Simulation summary

[InF(OH)(H$_2$O)$_4$]+ (solvent: water), octahedral, singlet by B3LYP-D4/C-PCM with no outer waters => highest harmonic wavenumber 3808 cm-1
aqueous [TiO(C$_2$H$_5$NO$_2$)(H$_2$O)$_4$]²⁺ ion, distorted octahedral, singlet, ligand bound by 1 carboxyl O, protonated at amine N; ligand, in any protonation state: glycinate by B3LYP-D4/C-PCM with no outer waters => highest harmonic wavenumber 3841 cm-1
aqueous [Co(C6H5N3)(H2O)5]³⁺, octahedral, singlet, ligand bound by 1 ring N, protonated at ring N; ligand, in any protonation state: benzotriazole by B3LYP-D4/C-PCM with no outer waters => highest harmonic wavenumber 3761 cm-1
aqueous [Mo(OH)4(H2O)2], distorted octahedral, triplet by B3LYP-D4/C-PCM with no outer waters => highest harmonic wavenumber 3830 cm-1
aqueous [Bi(HO2)2(H2O)4]⁺, roughly octahedral, singlet, ligand bound by 2 O, protonated at O ×2; ligand, in any protonation state: peroxide by B3LYP-D4/C-PCM with no outer waters => highest harmonic wavenumber 3828 cm-1
[ZnF$_2$(OH)(H$_2$O)]⁻ in aqueous solution, tetrahedral, singlet by B3LYP-D4/C-PCM with no outer waters => highest harmonic wavenumber 3820 cm-1
aqueous [Co(C$_2$H$_3$N$_3$)(H$_2$O)$_5$]²⁺ ion, octahedral, quartet, ligand bound by 1 ring N, protonated at ring N; ligand, in any protonation state: 1,2,4-triazole by B3LYP-D4/C-PCM with no outer waters => highest harmonic wavenumber 3827 cm-1
[WO$_2$(C$_6$H$_4$O$_2$)(OH)(H$_2$O)]⁻ in aqueous solution, distorted octahedral, singlet, ligand bound by 2 phenolic O; ligand, in any protonation state: catecholate by B3LYP-D4/C-PCM with no outer waters => highest harmonic wavenumber 3835 cm-1
aqueous C6H20N4²⁺, singlet, protonated at amine N ×2; ligand, in any protonation state: triethylenetetramine by B3LYP-D4/C-PCM with no outer waters => highest harmonic wavenumber 3574 cm-1
aqueous [Pt(NH$_3$)$_3$(H$_2$O)]²⁺ ion, square planar, singlet by B3LYP-D4/C-PCM with no outer waters => highest harmonic wavenumber 3778 cm-1
[Pt(C$_3$H$_4$N$_2$)(OH)(H$_2$O)$_2$]+ (solvent: water), square planar, singlet, ligand bound by 1 ring N, protonated at ring N; ligand, in any protonation state: pyrazole by B3LYP-D4/C-PCM with no outer waters => highest harmonic wavenumber 3782 cm-1
[Au(CH$_2$N$_5$)(H$_2$O)] (solvent: water), linear, singlet, ligand bound by 1 ring N; ligand, in any protonation state: 5-aminotetrazolate by B3LYP-D4/C-PCM with no outer waters => highest harmonic wavenumber 3780 cm-1